Ti(OiPr)4 adsorbed on a free sheet of graphene, molecularly adsorbed at 0.68 per nm² by r2SCAN+rVV10 -> closest nonbonded contact between adsorbate Ti and surface C 3.74 angstrom, largest Δr(Ti–O) upon adsorption -0.024 angstrom